First-principles data

We ran r2SCAN+rVV10 on Sn$_4$Se$_4$Br in P$\bar{3}$m1 and found that its bulk modulus B is 36 GPa.
When ordered Mg$_{0.125}$Zn$_{0.875}$O in P3m1 (temperature: 300) is calculated with DFT (r2SCAN), the max. principal κ$_L$ (300 K, BTE, r2SCAN) is 32.14 W/mK, the average lattice thermal conductivity κ$_L$ at 300 K without isotope scattering (Boltzmann transport equation, r2SCAN) is 31.13 W/mK, the fractional four-phonon contribution to the inverse lifetime of heat-carrying phonons at 300 K from Boltzmann transport theory at the r2SCAN level is 10.1 %, the MFP below which phonons contribute 50% of κ$_{lat}$ at 300 K (r²SCAN, BTE) is 151.8 nm, the κ$_{lat}$ along the a axis at 300 K from the phonon Boltzmann equation in r2SCAN is 27.14 W/mK and the lattice contribution to the thermal conductivity along b at 300 K (Boltzmann transport, r2SCAN meta-GGA) is 27.14 W/mK.
We ran r2SCAN, quasi-harmonic to first order on Hf$_3$Nb$_2$Ga$_3$ in P6$_3$/mcm and found that its r2SCAN-calculated average linear thermal expansivity at T = 300 K is 7.3 10⁻⁶/K, its average linear thermal expansion coefficient from 300 to 1000 K calculated with r2SCAN is 7.6 10⁻⁶/K, its average Grüneisen parameter at 300 K (r2SCAN) is 1.46 and its isochoric temperature derivative of pressure at 300 K from r2SCAN is 3.14 MPa/K.
When PtSeO4 in P42/m is calculated with DFT (r2SCAN), the enthalpy of formation is -0.5 eV/atom.